Calculated properties

Crystal  Method  Result
the insertion of SiH(SiH3) into H3Si-PH2  CCSD(T) (Psi4, basis: cc-pV(T+d)Z)  insertion barrier -21.90 kJ/mol
oxidative addition of the H3C–SiH2F bond to GeH2  CCSD(T) at the basis limit  insertion barrier 51.06 kJ/mol; reaction energy -130.50 kJ/mol